First-principles data

crystal  space group  case  method  remark  result  experimental value
La2Se3  C2/m  -  DFT-HSE06  -  calculated direct gap E_g,dir 2.577 eV  La2Se3 (I-43d): band gap 2.3 eV
CdZn2In2O6  R3m  biaxial ε_∥ = -3%, (11-20) plane  DFT-HSE06  without LO-TO splitting  ω_max(Γ) 695 cm-1  -
PtPdTe4  P-3m1  -  rSCAN  -  formation energy from the elements -0.37 eV/atom  -
Cs5H3F2  C2/m  -  DFT-r2SCAN  -  cell length a 14.52 Å; b-axis length 4.381 Å; length of lattice vector c 10.78 Å; calculated density 3.931 g/cm3; mean nearest-neighbour (NN) spacing 3.060 Å; lattice parameter β (conventional cell) 119.6 °  -